When HfGeO4 [Cmmm, no. 65] is calculated with PET-OMAD-S (machine-learned potential), the Voigt–Reuss–Hill shear modulus is 111.0 GPa, the VRH Young's modulus is 285.3 GPa, the polycrystalline Poisson's ratio ν (Hill average) is 0.285, the longitudinal wave velocity of the polycrystalline aggregate is 6.796 km s⁻¹, the aggregate shear-wave velocity V_S is 3.728 km s⁻¹ and the Debye temperature Θ_D from the average sound velocity is 557.8 K.
When Zr2Nb2CoIrSi4 [C222, no. 21] is calculated with HSE (remark: doubtful), the mean atomic volume is 16 A^3/atom.